DFT results

Task: estimate the HSE03 result for Si7C in Pmm2 (-2.4% uniaxial strain along [100], other dimensions held).
Answer: calculated band gap 0.0 eV

Task: estimate the HISS+SOC result for In3GaAs3Sb in Pm, no. 6.
Answer: volume 28 Å³/atom

Task: estimate the r²SCAN result for In3Al3P2Sb4 in P3m1, no. 156 (1.5 GPa).
Answer: lattice constant a 4.297 Å, lattice constant c 21.27 Å, density 4.757 g/cm³, mean distance to the nearest neighbour 2.570 Å, shortest distance from Al to its first shell of neighbours 2.367 Å and longest distance from Al to its first shell of neighbours 2.661 Å

Q: What does PET-OMat-S (machine-learned potential) give for C49 ZrSi2 (9 GPa)?
A: The lowest optical phonon at the zone centre (negative if imaginary) is 167.8 cm⁻¹.

Q: What does r²SCAN give for Ni2In2SnSb in P-4m2, no. 115?
A: The volume is 20 Å³/atom.

Q: What does rVV10 give for Sc2O2Se in P-3m1, no. 164 (-2% uniaxial deformation along [0001])?
A: The lowest optical phonon at the zone centre (negative if imaginary) is 148.6 cm⁻¹.

Task: estimate the PET-OMAD-S (machine-learned potential) result for SrCa3N2Br2 in Pm, no. 6.
Answer: energy of formation -1.5 eV/atom

Q: What does GGA-PBEsol give for In2TaNbO8 in P2, no. 3 ((010)-plane biaxial strain: -1.5%)?
A: The static permittivity is 19.

Q: What does r²SCAN give for BaHSCl in P6_3mc, no. 186?
A: The energy of formation is -1.8 eV/atom.

Q: What does DD-r2SCANH give for Mg2CdZnSeS3 in Cm?
A: The calculated band gap is 3.9 eV.

Task: estimate the MACE-MPA-0 (machine-learned potential) result for Zr2CuAs4 in P-4m2, no. 115 ((001)-plane biaxial strain: +1.5%).
Answer: lowest optical phonon at the zone centre (negative if imaginary) 83.75 cm⁻¹

Task: estimate the HISS+SOC result for AlGeP in P3m1, no. 156 (cell parameters taken from AlSiP).
Answer: calculated band gap 1.4 eV

Task: estimate the r²SCAN result for HgMg3STe3 in Amm2, no. 38.
Answer: energy of formation -0.9 eV/atom

Task: estimate the OFR2 result for CuAl4Si in R-3m, no. 166.
Answer: energy of formation -0.1 eV/atom

Task: estimate the GGA-PBEsol result for HfTi2Re in Immm, no. 71.
Answer: energy of formation -0.2 eV/atom

Task: estimate the LAK result for Rb2TeCl4I2 in I4/m, no. 87.
Answer: hole mass (harmonic mean over directions) 1.362 m_e

Q: What does r²SCAN give for KLi2Sb in Amm2, no. 38?
A: The volume is 30 Å³/atom.

Task: estimate the vdW-DF2 result for Ba2NH in P-3m1, no. 164.
Answer: lowest optical phonon at the zone centre (negative if imaginary) 71.27 cm⁻¹

Q: What does r²SCAN give for CoRu7 in Fm-3m?
A: The density of states within about 0.2 eV of the Fermi level is 0.951 states/eV per atom.

Q: What does PET-OMAD-S (machine-learned potential) give for K2CdSiSe4 in I-42m, no. 121?
A: The shear modulus (Hill average) is 11.94 GPa, the Young's modulus (Hill average) is 30.64 GPa, the elastic constant C11 is 40.38 GPa, the elastic constant C12 is 12.44 GPa, the elastic constant C13 is 9.85 GPa and the elastic constant C33 is 72.86 GPa.

Task: estimate the HSE result for Mg2PtPd in P4/mmm.
Answer: elastic constant C13 93.47 GPa, elastic constant C33 147.6 GPa, elastic constant C44 73.14 GPa, Poisson's ratio (Hill average) 0.287, longitudinal speed of sound in a polycrystal 4.539 km/s and transverse speed of sound in a polycrystal 2.480 km/s

Task: estimate the r²SCAN result for ordered Nb0.5Ta0.5Mo2 in P3m1, no. 156.
Answer: resistivity times mean free path, ρλ (along c) 9.381 10⁻¹⁶ Ω m²

Task: estimate the optB86b-vdW result for CmCo2 in Fd-3m, no. 227 (same lattice as CmPt2).
Answer: density of states within about 0.2 eV of the Fermi level 1.506 states/eV per atom, spin polarisation near the Fermi level -73.45 % and largest spin moment on one atom 6.477 μB

Task: estimate the PET-MAD-S 1.6 (machine-learned potential) result for ordered Ga0.75Al0.25P in Pmm2, no. 25.
Answer: mean lattice thermal conductivity at 300 K 44.53 W/(m K) and mean lattice thermal conductivity at 300 K with a single isotope of each element 45.74 W/(m K)